Calculated properties

At the PET-OMat-S (machine-learned potential) level, germanium incorporated on the nitrogen sublattice (site 2 of 2) in orthorhombic ZnSiN2 (on 1 of 16 sublattice sites) shows a substitution energy E_sub of 5.87 eV.
At the DFT (r2SCAN) level, orthorhombic Mn3C (Pnma) shows a D(E) averaged from about 0.4 eV below to about 0.4 eV above EF of 1.077 states/eV per atom.
According to r²SCAN+rVV10, the (110) surface of cubic Rb2KCoH6 (Fm-3m) (5.9 Å thin film) has an electron affinity of 1.08 eV.
According to AM05, tetragonal Ta2Co12AlGa (I4/mmm) (remark: doubtful: it includes the strain energy of another functional's geometry) has a ΔEf of -0.17 eV per atom.
At the HISS level, trigonal CsHgInCl6 (P312) (remark: doubtful) shows a direction-averaged hole mass mh (harmonic mean) of 4.159 m_e.
According to hybrid DFT (HSE06), InGaCrAlO6 (R3) has a calculated energy gap of 3.94 eV.
According to hybrid DFT (HSE06), the (101) surface of SrRh2Sn2 (I4/mmm) (8.2 Å film) (remark: doubtful: it includes the strain energy of another functional's geometry) has a specific surface energy of 1.15 J m⁻².
At the hybrid DFT (HSE06) level, the (100) surface of tetragonal RhNi (I4_1/amd) (5.4 Å thin film) (remark: doubtful) shows a work function of 4.54 eV.
At the DFT (r2SCAN) level, the (100) surface of YZnNiGe2 (I-4m2) (6.0 Å film) shows a mean nearest-neighbor separation of 2.500 Å, a geometric slab thickness excluding atomic radii of 4.961 Å and a closest atom–atom distance of 2.285 Å.
According to r²SCAN+SOC, the (11-20) surface of rhombohedral HgInPSe (R3m) (10.5 Å thin film) has an electron affinity of 4.45 eV.
According to DFT (LDA), the (100) surface of tetragonal HfGeO4 (P-42_1m) (9.2 Å thin film) has a calculated direct gap Eg,dir of 2.927 eV.
According to DFT (PBEsol), trigonal Hf2Ni4ZnAl (P-3m1) has a unit-cell parameter a of 4.042 Å and a c lattice constant of 7.883 Å.